First-principles data

B1 LiCl, +2% biaxial strain in the (110) plane, other dimensions held
functional: PBE0
computed band gap E_g: 8.40 eV
lab value: unstrained LiCl (Fm-3m): band gap = 9.33 eV

Cd6S5Se (P3m1)
functional: HSE06@PBE
computed band gap E_g: 1.63 eV

ordered Zr0.5Ti0.5 (Pm-3m, #221), at 10 GPa
functional: DFT-LDA
computed band gap E_g: 0.00 eV

BaSn2PAs (P4mm), on the lattice of BaZn2PAs
functional: BLYP
computed band gap E_g: 0.00 eV